compound & system & functional & remark & ¹¹⁵In C_Q [MHz] \\
\hline
low-density amorphous InGaZnO₄ (4.75 g/cm³) & In atom (bonded to 5 O; 3.66 Å from the defect) at interstitial H (charge +1; as a hydroxyl; nearest metals Ga at 2.6 Å, In at 2.8 Å, Ga at 2.9 Å, Zn at 3.0 Å and Zn at 3.4 Å) & HSE06 on r2SCAN geometries & such values missed their lab check, which had only other elements; a learned potential made the glass & 250 \\